Gd2AuON in I-4m2
functional: DFT (r2SCAN)
largest local moment: 6.83 μ_B
saturation magnetisation μ_0M_s: 0.00 T
absolute DOS spin polarization at EF: 0.0 %
energy change from FM to the most stable non-FM ordering: -6 meV per magnetic atom